Calculated properties

formula & space group & theory & mean distance from Re to its 6 nearest neighbours [Å] \\
\hline
Re2S3Se3Ti & Cm & r²SCAN+D3(BJ) & 2.461 \\